1. tin(IV) oxide (P2₁): HSE06+BSE ground-state direct-exciton binding energy 0.938 eV, E_opt (first bright exciton) 2.779 eV, refractive index at λ = 589 nm from the Bethe–Salpeter equation 1.982; vs expt.: SnO2 (P42/mnm): refractive index 2 (mean index); SnO2 (rutile, P42/mnm): exciton binding energy 0.033 eV (single crystal, 1.3 K, Rydberg of series n = 2 to 5, exciton absorption series)
2. Ba₂CoB₂O₆ (R3̄m), biaxial ε_∥ = +1.2%, (0001) plane: SevenNet-0 (machine-learned potential) E_strained − E_unstrained 2.964 meV atom⁻¹, mean in-plane stress (negative in compression) 3.025 GPa
3. Hf₃Ta₄TiSi₄ (Amm2), biaxial ε_∥ = -1%, (001) plane: r2SCAN meta-GGA atomic volume 16.5 Å3/atom
4. Cr₃Rh₇ (C2/m): PBEsol+DMFT (remark: not the ground state) calculated VBM–CBM gap 0.00 eV